Simulation summary

* amorphous WO3 with 4.1 OH per nm² (a model of tungsten's native oxide), carrying the product of O-H* + Ru(EtCp)(NC4H4) → O-Ru(EtCp)* + pyrrole, reaction Ru(EtCp)* + H2 → RuH* + EtCpH, 1.46 nm² periodic slab, gas held at 10 Pa: transition-state theory on optB88-vdW//r2SCAN+rVV10 (remark: not checked against measurements; a lower path may exist; includes a rearrangement of the surface; one patch of a glass that a learned potential made; the reference surface relaxed to a lower form; with estimated vibrations) Arrhenius activation energy of the reaction from the adsorbed state at 250 °C 1.34 eV, log10 of the first-order rate constant for reaction of the adsorbed species, in s⁻¹, at 250 °C 0.1, lg(rf / s⁻¹) per site, reverse reaction excluded, T = 250 °C -7.1
* β-Si3N4(0001) with 6.0 OH/nm² and 6.0 NH/nm², reaction N-H* + Ru(C6H6)(chd) → N-Ru(C6H6)(chd·H)* (Ru(C6H6)(chd) = (benzene)(1,3-cyclohexadiene)ruthenium), 1.50 nm² periodic slab model: HSE06-D3(BJ)//r2SCAN+rVV10 (remark: r2SCAN+rVV10 missed its lab check on barriers; a higher saddle may lie on the way; a lower path may exist; a spin crossing wasn't calculated; other bonds change too; the saddle may be that of another motion; the slab has a lower form) reaction barrier from the adsorbed state 2.78 eV, ΔE‡ relative to the separated reactants 1.99 eV
* bare TiN(100), (1,3-cyclohexadiene)(p-cymene)ruthenium adsorbed, 1.16 nm² cell: r2SCAN+rVV10 (remark: crowded by its periodic images; the adsorbed molecule has a nearly broken bond) Δμ per cell on adsorption (positive for positive end outward) -0.15 e Å, adsorption-induced work function change 0.22 eV, ΔE_ZPE of adsorption -0.04 eV
* Ru (0001), bare, reaction [C2H5O]* + HfI4 → I* + [C2H5O]HfI3 at a full inhibitor layer of ethanol (bound by EtOH → C2H5O* + ½ H2; 5.7 per nm²), 1.57 nm² periodic slab, gas held at 10 Pa: transition-state theory on rev-vdW-DF2//r2SCAN+rVV10 (remark: not checked against measurements; a lower path may exist; from a constrained structure, not a true saddle; the top may be a constrained point on the way into the layer; with estimated vibrations) log10 of the first-order rate constant for reaction of the adsorbed species, in s⁻¹, at 250 °C 1.3
* W (110), bare, reaction [C3H5O]* + HfCl4 → Cl* + [C3H5O]HfCl3 at a full inhibitor layer of acetone (bound by acetone → C3H5O* + ½ H2; 4.7 per nm²), 1.48 nm² periodic slab model: optB88-vdW//r2SCAN+rVV10 (remark: not checked against measurements) overall reaction energy, separated reactants to separated products 0.08 eV
* Mo (110), bare, reaction C3H9Si* + H2 → C3H10Si + H* at a full inhibitor layer of (diethylamino)trimethylsilane (bound by SiMe3(NEt2) → C4H10N* + SiC3H9*; 1.3 per nm²), 1.54 nm² periodic slab, gas held at 10 Pa: transition-state theory on rev-vdW-DF2//r2SCAN+rVV10 (remark: r2SCAN+rVV10 missed its lab check on layers' densities and losses; a barrierless path may exist; a lower path may exist; the adsorbed product is no minimum; the saddle may be that of another motion) log10(r_net / s⁻¹) per site at 150 °C, competing reactions neglected -4.7, log10(r_net / s⁻¹) per site at 250 °C, competing reactions neglected -3.1, log10(r_net / s⁻¹) per site at 350 °C, competing reactions neglected -2.2, log10(r_net / s⁻¹) per site at 450 °C, competing reactions neglected -1.4
* Co (0001), bare, reaction [C4H9S]* + CoCp2 → C5H5* + [C4H9S]Co(C5H5) (CoCp2 = bis(cyclopentadienyl)cobalt) at a full inhibitor layer of butanethiol (bound by BuSH → C4H9S* + ½ H2; 6.1 per nm²), 1.47 nm² periodic slab, gas held at 10 Pa: transition-state theory on rev-vdW-DF2//r2SCAN+rVV10 (remark: not checked against measurements; a structure isn't fully relaxed; an inhibitor lifts off the surface, over an unknown barrier; from a constrained structure, not a true saddle; its electronic state is in doubt; the final products' energy is unknown; with estimated vibrations) log10(r_net / s⁻¹) per site at 150 °C, competing reactions neglected -54.4, log10(r_net / s⁻¹) per site at 250 °C, competing reactions neglected -44.2, log10(r_net / s⁻¹) per site at 350 °C, competing reactions neglected -37.3
* amorphous SiO2 surface with an OH density of 4.1 nm⁻², reaction O-H* + HfCl4 → O-HfCl3* + HCl at a full inhibitor layer of (tert-butyl)(dimethylamino)dimethylsilane (bound by SiMe2(tBu)(NMe2) + H* → SiC6H15* + C2H7N; 2.1 per nm²), 1.45 nm² periodic slab model: optB88-vdW//r2SCAN+rVV10 (remark: not checked against measurements; one patch of a glass that a learned potential made; the slab has a lower form) ΔE‡ relative to the separated reactants -0.07 eV, reaction barrier from the adsorbed state 0.80 eV, ΔETS, inhibited minus uninhibited surface, each at its best site 0.63 eV, E(adsorbed products) − E(separated reactants) -0.28 eV, overall reaction energy, separated reactants to separated products -0.08 eV